Simulation summary

When interstitial H near the interface of amorphous HfO2 on amorphous Al2O3 (0.8 Å into the amorphous Al2O3 from interface 2, bonded to 1 O at charge +1, bonded to 2 Hf at charge -1) is calculated with HSE (remark: one site in one model; its depth differs with its charge), the net spin magnetic moment in charge state +1 is 0.00 Bohr magnetons, the H–O bond length, the shortest bond of the H atom, in charge state +1 is 1.01 Å and the IAO-based partial atomic charge on H at total charge +1 is 0.37 e.
When Si (Fd-3m) with Al on 1.56% of the Si sites (7.7×10²⁰ cm⁻³) (periodic array of neutral dopants, at the undoped r2SCAN lattice, no spin-orbit coupling) is calculated with HSE06 on r2SCAN geometries (remark: not checked against measurements), the rms hole–impurity matrix element times supercell volume at momentum transfer 0.58 Å⁻¹, 0.29 eV from the band edge is 81 eV Å³.
When the dissociation of gaseous RhCl2(OH) into RhCl2 and OH is calculated with r2SCAN-D4//ωB97X-D3(BJ) (remark: not checked against measurements; a ground state's spin is unsure), the BDE at 0 K is 2.43 eV.
When an O atom (neighbours Ga at 1.88 Å (which has 4 O), Ga at 2.00 Å (5 O), In at 2.18 Å (5 O), In at 2.28 Å (5 O); 2.24 Å from the defect) at an O vacancy (charge 0; the missing O was bonded to 3 In; nearest metals In at 1.7 Å, In at 2.1 Å, In at 2.4 Å, Ga at 2.9 Å and Ga at 3.5 Å) in a-InGaZnO4 model prepared by cooling at 3 K/ps is calculated with LAK ΔSCF on r2SCAN geometries (remark: not checked against measurements; a learned potential made the glass), the ΔBE(O 1s) relative to the O mean in the defect-free film is 0.56 eV.